Computed values

harmonic transition-state theory on optB88-vdW//rev-vdW-DF2 run on surface reaction CH₂NH₂_ads → CH₂_ads + NH₂_ads over Rh(111) (remark: the same calculation in rev-vdW-DF2 missed its lab check on barriers) finished: decadic logarithm of the forward rate coefficient in s⁻¹ at 200 °C = -1.6, decadic logarithm of the forward rate coefficient in s⁻¹ at 300 °C = 1.0, decadic logarithm of the forward rate coefficient in s⁻¹ at 400 °C = 2.9, log10 of the reverse rate constant in s⁻¹ at 300 °C, per site at unit coverages = 1.0
ωB97M-V//ωB97X-D3(BJ) run on gas-phase reaction MoH2Cp2 + C6H5OH → MoH(OC6H5)Cp2 + H2, second reactant: a molecular model of a phenolic hydroxyl; surface modeled: an oxidised carbon mask, or a resist (remark: not checked against measurements) finished: Δ‡H at 298 K (singlet PES, referenced to separated reactants) = 170.5 kJ/mol
transition-state theory on r2SCAN+rVV10 run on clean TiN (100) facet, bis(ethylcyclopentadienyl)ruthenium adsorbed on a full inhibitor layer of 1,3-dimethylimidazol-2-ylidene (bound by IMe → C5H7N2* + ½ H2; 3.4 per nm²), less one molecule per cell,, in-plane cell area 1.78 nm², pressure of the gas 10 Pa (remark: not checked against measurements; with estimated vibrations) finished: log10 of the equilibrium fractional coverage by the intact molecule at 250 °C, ignoring reactions = -5.8
HSE06 (partly with r2SCAN force constants) + T-matrix and Boltzmann transport run on BN in F-43m, Fe on B's site, charge +1, no free-carrier scattering (remark: the same calculation in r2SCAN missed its lab check on dopants that give free carriers; the defect's scattering is probably a little low; from a small supercell, whose images affect the defect strongly) finished: phononic thermal conductivity at 300 K with 1 × 10¹⁷ defects per cubic centimeter = 901 W m-1 K-1, lattice thermal conductivity at 300 K for a defect concentration of 1 × 10¹⁸ cm⁻³ = 868 W m-1 K-1, κ_lat(300 K) at a defect concentration of 1×10¹⁹ cm⁻³ = 719 W m-1 K-1, 300 K lattice thermal conductivity at a defect density of 1E20 cm-3 = 397 W m-1 K-1, κ_L at 300 K with 1 × 10²¹ defects/cm³ = 135 W m-1 K-1
PBEsol + Landauer transport run on Mn at the Σ9 (114)[11̄0] symmetric tilt grain boundary in bcc Mo, dopant on Mo site, 1.19 dopant atoms/nm² (remark: the same calculation in r2SCAN missed its lab check on pure metals' clean boundaries; what a magnetic solute adds depends strongly on the functional; the functionals differ on the solute's moment; may not be converged; its magnetic state is unsure) finished: spin-up resistance-area product = 1.64 fΩ m², spin-down specific resistance = 1.64 fΩ m²
r2SCAN + T-matrix and Boltzmann transport run on rhombohedral indium gallium zinc oxide in #160, Be on the In site (Be_In), orientationally averaged, ordered supercell, defect charge -1, Be displaced from the lattice site after relaxation, defect density 1e20 cm^-3, excluding scattering by free carriers (remark: this method missed its lab check on dopants that give free carriers; the defect's scattering is probably a little low; the real, disordered material conducts heat much less well; probably a little high, from the phonon mesh) finished: suppression of the phonon thermal conductivity at 300 K = 17 %, Δ(1/κ) at 300 K = 8.4 m K/kW
r2SCAN + SOC + Boltzmann transport with a constant mean free path run on tetragonal Y₂CdGe₂ (yttrium cadmium germanide) in #127, r2SCAN-optimized geometry (remark: the same calculation in r2SCAN missed its lab check) finished: apparent carrier concentration from the magnitude of the mean Hall coefficient at 295 K = 1.17 ×10²² cm⁻³, 295 K Hall mobility per nm of MFP = 1.73 cm²/Vs
ωB97M-V//PBE0-D3(BJ) run on gaseous LaBr2 finished: multiplicity (2S + 1) of the ground state = 2